Computed values

## Ca2Ag2ZrSe4S [Cm]
MS0 results
theoretical band-gap energy: 0.48 eV

## TiAl2 [Pmmn]
GGA-PBEsol results
theoretical band-gap energy: 0.00 eV

## BSiAsN4 [R3]
HSE results
theoretical band-gap energy: 5.41 eV

## Hf3Pt2CoAl3 [P-62m]
r²SCAN results
theoretical band-gap energy: 0.00 eV

## FeMnPtPd2Ni3 [Pm], at 6 GPa
r²SCAN results
theoretical band-gap energy: 0.00 eV

## La4ZnAg5 [Amm2]
HISS results
theoretical band-gap energy: 0.00 eV

## BiCsSe2 [R-3m], on the lattice of SmCsSe2
HSE results
theoretical band-gap energy: 1.50 eV

## CSe2 [Cmce]
r2SCANh results
theoretical band-gap energy: 2.57 eV

## C7H4NiO2S7 [C2/c], at 2 GPa
r2SCAN+D3(BJ) results
theoretical band-gap energy: 0.56 eV

## As8Te3 [R-3m]
DFT-LDA results
theoretical band-gap energy: 0.00 eV

## ordered PbSnS0.5Te1.5 [Pmmm]
rSCAN results
theoretical band-gap energy: 0.00 eV

## ordered IrSnSe0.5S0.5 [Pc]
GGA-PBEsol results
theoretical band-gap energy: 0.58 eV

## Ag4Bi [C2/m]
HSE results
theoretical band-gap energy: 0.00 eV

## SrNi2Ga5 [Immm]
r²SCAN results
theoretical band-gap energy: 0.00 eV

## SnHg3S4 [I-42m]
r²SCAN results
theoretical band-gap energy: 0.66 eV

## WPd2Cu [Fmmm]
optB86b-vdW results
theoretical band-gap energy: 0.00 eV